r²SCAN run on Fe2Si3 [P-3m1] finished: mass density = 5.59 g/cc, formation energy with respect to competing phases = 107 meV atom⁻¹, E_coh = 4.84 eV atom⁻¹, density of states at the Fermi level = 0.62 per eV per atom
r²SCAN run on Cs3K7Au2 [Cmmm] finished: mass density = 2.13 g/cc, formation energy with respect to competing phases = 54 meV atom⁻¹, E_coh = 1.31 eV atom⁻¹, density of states at the Fermi level = 0.76 per eV per atom